crystal  symmetry  case  method  remark  result
dissociation of adsorbed MoF6 into adsorbed MoF5 and F on CH3-precovered Mo(321) (5.4 CH3 per nm²)  -  A = 1.11 nm²  rev-vdW-DF2  this method missed its lab check on clean surfaces' barriers; further bonds break past the saddle  energy of the activated complex relative to the reactant in the gas phase -3.43 eV
an extra Ir atom in amorphous Y2O3  -  charge +2, mean over cells' lowest sites  r²SCAN  a learned potential made the glass  Q_B(Ir) 0.76 e; total spin magnetic moment 1 Bohr magnetons
clean rhodium (111) surface  -  ordered monolayer of the phosphonic acid C11H23O3P (R-PO(OH)2 → RPO3H* + ½ H2, R = undec-10-enyl)  BEEF-vdW on rev-vdW-DF2 geometries  this kind of calculation missed its lab check  SAM packing density with the lowest energy per adsorbate (3.22 vs 4.02 vs 4.6) 3.22 molecules/nm²
Al2Sc  Fd-3m, cubic  free-standing (111) slab, 0.65 nm thick,, 5 atomic layers thick, Al surface and Sc subsurface layers on each side, 1.64 Å apart before relaxation  r²SCAN  this method missed its lab check on elements' work functions  workfunction ϕ 4.50 eV
amorphous In-Ga oxide (In:Ga = 2:1)  -  Ga atom (neighbours O at 1.85, 1.87 and 1.87 Å; H at 1.58 Å; nearest metal Ga at 2.88 Å; 1.58 Å from the defect) at interstitial H (charge -1; as H on metal; nearest metals Ga at 1.6 Å, In at 2.3 Å, In at 2.9 Å, In at 3.5 Å and In at 3.6 Å)  r²SCAN ΔSCF  not checked against measurements; a learned potential made the glass; usually not the lowest form at this charge; includes a lasting rearrangement of the glass; without the cell's charged background, about 0.2 eV higher per unit of positive charge  Ga 2p XPS binding energy shift vs. the mean over Ga atoms in the defect-free film -0.23 eV
protonolysis reaction NbCl5(g) + PH3(g) → Nb(PH2)Cl4(g) + HCl(g)  -  -  transition-state theory with Eckart tunneling on r²SCAN-D4//ωB97X-D3(BJ)  the same calculation in ωB97M-V missed its lab check on rates  base-10 logarithm of the limiting high-pressure rate constant k_∞ in cm³ molecule⁻¹ s⁻¹ at 100 °C -24.4; base-10 logarithm of the limiting high-pressure rate constant k_∞ in cm³ molecule⁻¹ s⁻¹ at 200 °C -22.0; base-10 logarithm of the limiting high-pressure rate constant k_∞ in cm³ molecule⁻¹ s⁻¹ at 300 °C -20.4; base-10 logarithm of the limiting high-pressure rate constant k_∞ in cm³ molecule⁻¹ s⁻¹ at 400 °C -19.3
non-crystalline In–Ga–Zn oxide with [In]:[Ga]:[Zn] = 2:1:2  -  O atom (neighbours Zn at 1.96 Å (which has 4 O), Zn at 2.09 Å (4 O), In at 2.18 Å (5 O), In at 2.20 Å (5 O)), pristine structure from quench run 5  r²SCAN  not checked against measurements; a learned potential made the glass  ΔE_B(O 1s, initial state) with respect to the pristine-film O average -0.10 eV
oxygen at an interstitial site near the junction of orthorhombic-phase Hf0.5Zr0.5O2(100) and amorphous SiO2  -  0.8 Å from interface 2 on the a-SiO2 side, q = +2: 1 O + 1 Si neighbours, q = -2: 1 Hf + 2 Si neighbours  TASK  one site in one model; not converged with the cell's size; the same calculation in HSE06 missed its lab check  effective correlation energy U for defect charge q = -1 -0.85 eV